Calculated properties

DFT-PBEsol run on hexagonal Pb3TaS2 (#187) finished: logarithmically averaged phonon energy ħω_log = 6.4 meV, clean-limit London penetration depth = 48 nm, clean-limit coherence length = 73 nm, superconducting gap variation over the Fermi surface = 86 %, λ⟨ω²⟩ = 147 meV²